Ba2SnTiO6 [Fm-3m], -3% uniaxial strain along [110] by DFT-PBEsol -> elastic strain energy 10.59 meV/atom, uniaxial stress (tension positive) -8.417 GPa
ordered Mo0.5W0.5O3 [P4mm], -0.8% uniaxial strain along [110] by DFT-r2SCAN -> elastic strain energy 1.326 meV/atom, uniaxial stress (tension positive) -3.631 GPa
La3In2Ga [P-3m1], +1.6% biaxial strain in the (11-20) plane by MACE-MPA-0 (machine-learned potential) -> elastic strain energy 3.721 meV/atom, average of the two in-plane principal stresses (tension taken as positive) 1.208 GPa
Hf2GeSiO8 [I-4], +1.5% biaxial strain in the (001) plane by DFT-PBEsol -> elastic strain energy 6.640 meV/atom, average of the two in-plane principal stresses (tension taken as positive) 7.328 GPa
Pb2SSe, sheet, +0.8% biaxial strain in its plane by CHGNet 0.3.0 (machine-learned potential) -> elastic strain energy 0.535 meV/atom, average in-plane stress (tensile positive) 0.226 N/m
Zr5Ni4Al [P4/m], +1.6% uniaxial strain along [110], other dimensions held by EAM (force field) -> elastic strain energy 2.071 meV/atom, uniaxial stress (tension positive) 2.377 GPa
LiHg2InSe2S2 [P-4], -1% biaxial strain in the (001) plane by PET-OMAD-S (machine-learned potential) -> elastic strain energy 0.695 meV/atom, average of the two in-plane principal stresses (tension taken as positive) -0.444 GPa
NaSr2Fe2N3 [C2/c], -3% uniaxial strain along [100] by PET-OMat-S (machine-learned potential) -> elastic strain energy 2.455 meV/atom, uniaxial stress (tension positive) -1.592 GPa
SbGa3Se4Te2 [Cm], +0.8% uniaxial strain along [100] by PET-MAD-S 1.6 (machine-learned potential) -> elastic strain energy 0.267 meV/atom, uniaxial stress (tension positive) 0.355 GPa
Mn2Mo3Pt2Ni3 [P4/mmm], +2% biaxial strain in the (110) plane, other dimensions held by MACE-MPA-0 (machine-learned potential) -> elastic strain energy 14.28 meV/atom, average of the two in-plane principal stresses (tension taken as positive) 7.913 GPa
Cu4AgAl5 [P4/mmm], -2.4% uniaxial strain along [110] by DFT-HSE06 (remark: doubtful) -> elastic strain energy 2.311 meV/atom
LaF2I [R-3m], +1.5% biaxial strain in the (0001) plane by r²SCAN+D3(BJ) -> elastic strain energy 4.453 meV/atom, average of the two in-plane principal stresses (tension taken as positive) 2.328 GPa